{"compound": "Ta2VO6", "space_group": "P42/mnm", "system": "+2% biaxial strain in the (100) plane, other dimensions held", "method": "r²SCANh", "remark": "not the ground state", "net magnetization [μB/atom]": 0.33}